{"formula": "K3Na4Hg4", "sg": "Immm", "xc": "DFT (r2SCAN)", "formation energy from the elements [eV per atom]": -0.18}
{"formula": "Cs3KAg2F9", "sg": "P-3m1, trigonal", "xc": "DFT (r2SCAN)", "formation energy from the elements [eV per atom]": -2.26}
{"formula": "Co8MnS8", "sg": "Fm-3m, cubic", "xc": "DFT (r2SCAN)", "formation energy from the elements [eV per atom]": -0.44}
{"formula": "Cs3NaTc2O8", "sg": "C2/m, monoclinic", "xc": "DFT (r2SCAN)", "formation energy from the elements [eV per atom]": -1.84}
{"formula": "Cs2Li2SiSe4", "sg": "P-1, triclinic", "xc": "r2SCAN+rVV10", "formation energy from the elements [eV per atom]": -1.27}
{"formula": "Ca2YMgTe4", "sg": "P2/m", "xc": "r2SCAN+rVV10", "formation energy from the elements [eV per atom]": -1.56}
{"formula": "CaCuZn", "sg": "C2/m", "xc": "DFT (r2SCAN)", "formation energy from the elements [eV per atom]": -0.20}
{"formula": "RbNa2In3I6", "sg": "C2/m, monoclinic", "xc": "r2SCAN+rVV10", "formation energy from the elements [eV per atom]": -0.98}
{"formula": "Sc2ZrCo5B2", "sg": "P4/mbm, tetragonal", "xc": "DFT (r2SCAN)", "formation energy from the elements [eV per atom]": -0.42}
{"formula": "La2RuIrGe4", "sg": "Amm2, orthorhombic", "xc": "DFT (r2SCAN)", "formation energy from the elements [eV per atom]": -0.79}
{"formula": "Y6Pt13Al4", "sg": "Im-3m, cubic", "xc": "DFT (r2SCAN)", "formation energy from the elements [eV per atom]": -1.28}
{"formula": "Ho2Au2Sn", "sg": "P4_2/mnm, tetragonal", "xc": "DFT (r2SCAN)", "formation energy from the elements [eV per atom]": -0.94}
{"formula": "SrGa2Si2O8", "sg": "P2_1/c, monoclinic", "xc": "DFT (r2SCAN)", "formation energy from the elements [eV per atom]": -2.78}
{"formula": "K2LiLuBi2", "sg": "Ibam", "xc": "r2SCAN+rVV10", "formation energy from the elements [eV per atom]": -0.72}
{"formula": "Rb2BaNpSe4", "sg": "P2/m, monoclinic", "xc": "r2SCAN+rVV10", "formation energy from the elements [eV per atom]": -1.77}
{"formula": "Li4CoCr3O8", "sg": "P2/m, monoclinic", "xc": "r2SCAN+U", "formation energy from the elements [eV per atom]": -2.23}
{"formula": "ErCo12B6", "sg": "R-3m, rhombohedral", "xc": "DFT (r2SCAN)", "formation energy from the elements [eV per atom]": -0.25}
{"formula": "ScZr5Ni6", "sg": "Immm, orthorhombic", "xc": "DFT (r2SCAN)", "formation energy from the elements [eV per atom]": -0.34}
{"formula": "MnThBr", "sg": "P-3m1, trigonal", "xc": "r2SCAN+rVV10", "formation energy from the elements [eV per atom]": -0.82}
{"formula": "C6H6CdN4O4", "sg": "P-1, triclinic", "xc": "r2SCAN+rVV10", "formation energy from the elements [eV per atom]": -0.32}
{"formula": "NpSnF6", "sg": "Fm-3m, cubic", "xc": "DFT (r2SCAN)", "formation energy from the elements [eV per atom]": -3.31}
{"formula": "FeTi(PO4)2", "sg": "P1, triclinic", "xc": "r2SCAN+U", "formation energy from the elements [eV per atom]": -2.58}
{"formula": "C4H8BF4N5", "sg": "P-1, triclinic", "xc": "r2SCAN+rVV10", "formation energy from the elements [eV per atom]": -0.91}
{"formula": "Rb2CdVCl6", "sg": "Fm-3m, cubic", "xc": "r2SCAN+U+rVV10", "formation energy from the elements [eV per atom]": -1.81}
{"formula": "NaCa2SbCl8", "sg": "P2/m", "xc": "r2SCAN+rVV10", "formation energy from the elements [eV per atom]": -2.09}
{"formula": "AmI4", "sg": "P-1", "xc": "r2SCAN+rVV10", "formation energy from the elements [eV per atom]": -1.06}
{"formula": "Mg2Ag6Ga3", "sg": "P-1, triclinic", "xc": "DFT (r2SCAN)", "formation energy from the elements [eV per atom]": -0.06}
{"formula": "Ru2TaSn", "sg": "I4/mmm, tetragonal", "xc": "DFT (r2SCAN)", "formation energy from the elements [eV per atom]": -0.32}
{"formula": "Sc2RuIr3Si4", "sg": "P-4m2, tetragonal", "xc": "DFT (r2SCAN)", "formation energy from the elements [eV per atom]": -0.98}
{"formula": "Sc2S3", "sg": "R-3c", "experiment": "Sc2S3 (Fddd): formation enthalpy = -1171.5 kJ/mol (298 K)", "xc": "DFT (r2SCAN)", "formation energy from the elements [eV per atom]": -2.16}
{"formula": "TiPdZn", "sg": "P63/mmc", "xc": "DFT (r2SCAN)", "formation energy from the elements [eV per atom]": -0.52}
{"formula": "LaHf2Rh2", "sg": "I4/mmm", "xc": "DFT (r2SCAN)", "formation energy from the elements [eV per atom]": -0.71}